First-principles data

AgNiSrSi (space group R3m) was studied in PBEsol+DMFT, where its max. long-lived d moment (PM state) equals 0.066 μ_B, its largest equal-time local magnetic moment of any d shell equals 0.939 μ_B and its mass enhancement m*/m equals 1.164.
Within PBEsol+DMFT, CoPdAs (space group F-43m) is found to have a max. long-lived d moment (PM state) of 0.338 μ_B, a largest equal-time local magnetic moment of any d shell of 1.483 μ_B and a mass enhancement m*/m of 1.500.